Compound & Case & Method & Remark & Energy relative to the wurtzite phase [meV per formula unit] \\
\hline
rock-salt AlN co-doped with 8.33 at.% Be and 8.33 at.% Si (cation basis) & stress-free, one quasi-random Al40Be4Si4N48 cell & DFT-PBEsol & the same calculation in r2SCAN+rVV10 missed its lab check & 270.0 \\
rock-salt GaN co-doped with 6.25 at.% Zn and 2.08 at.% W (cation basis) & stress-free, one quasi-random Ga44Zn3WN48 cell & DFT (r2SCAN) & the same calculation in r2SCAN+rVV10 missed its lab check & 873.4 \\
zb-Al$_{0.67}$Sc$_{0.33}$N:Mg,Ti with Mg on 4.17% and Ti on 4.17% of cation sites & stress-free, one quasi-random Al28Sc16Ti2Mg2N48 cell & DFT-PBEsol & not checked against measurements & 110.9 \\
Sr-doped zinc-blende Zn$_{0.67}$Mg$_{0.33}$O (4.17% of cations replaced) & stress-free, one quasi-random Zn30Mg16Sr2O48 cell & r2SCAN+rVV10 & not checked against measurements & 28.9 \\
rock salt GaN with Be on 8.33% of the cation sites and Si on 8.33% of the cation sites & stress-free, one quasi-random Ga40Be4Si4N48 cell & DFT (r2SCAN) & the same calculation in r2SCAN+rVV10 missed its lab check & 924.6 \\
zb-GaN:Mg,Ge with Mg on 12.5% and Ge on 12.5% of cation sites & stress-free, one quasi-random Ga36Mg6Ge6N48 cell & DFT-PBEsol & not checked against measurements & -11.2 \\
zinc blende Al0.67Sc0.33N with C on 4.17% of the anion sites and O on 4.17% of the anion sites & stress-free, one quasi-random Al32Sc16C2N44O2 cell & DFT (r2SCAN) & not checked against measurements & 120.5 \\
rock-salt AlN co-doped with 4.17 at.% Zn and 4.17 at.% Ge (cation basis) & stress-free, one quasi-random Al44Zn2Ge2N48 cell & HSE06 on r2SCAN+rVV10 geometries & the same calculation in r2SCAN+rVV10 missed its lab check & 361.2 \\